Simulation summary

Task: estimate the HSE06+D3 result for HfZr₂S₃Se₃ (space group Cm).
Answer: a 19.24 angstrom, b-axis length 3.704 angstrom, cell parameter along the c axis 6.180 angstrom, theoretical density 5.234 g/cm³, nearest-neighbor distance averaged over all atoms 2.584 angstrom and conventional unit cell angle β 90.01 degrees